First-principles data

Within r2SCAN+D3(BJ), ZnNaCs2F6 in No. 225 (at p = 4 GPa) is found to have a theoretical bandgap of 0.00 eV.